hydroxylated anatase TiO2(001), with 4.7 terminal OH per nm², surface O atom (bonded to Ti; accepting an H bond from N, accepting an H bond from O; 0.3 Å below the adsorbate-free surface's top heavy atom) beside reacted Zr(NMe2)4 (turned into C8H26N4Zr (with H2 from the slab, on O)), coverage 0.78 per nm²
functional: r2SCAN ΔSCF on r2SCAN+rVV10 geometries
remark: its lab check passed, but had no case like this; the real surface's full reconstruction is left out; other products may be lower
O 1s core-level binding energy (CLBE, from the surface's pre-adsorption vacuum level, aligned to one measured peak): 535.02 eV
O 1s relative binding energy (substrate line set to zero): -0.63 eV
initial-state part of BE(O 1s) − BE(substrate O 1s): -0.96 eV
screening component of the substrate-referenced oxygen 1s binding-energy shift: 0.33 eV